Calculated properties

formula & case & method & remark & log10 of the equilibrium fractional coverage of the molecular (non-dissociated) precursor state at 250 °C, ignoring its reactions \\
\hline
amorphous SiO2 with 4.1 OH/nm² & tetrakis(dimethylamido)hafnium adsorbed on a full inhibitor layer of 1,3-diisopropylimidazol-2-ylidene (bound by IiPr + H* → C9H17N2*; 0.7 per nm²), A = 1.45 nm², P = 10 Pa & transition-state theory on rev-vdW-DF2//r2SCAN+rVV10 & not checked against measurements; one patch of a glass that a learned potential made; the slab has a lower form; with estimated vibrations & -7.5 \\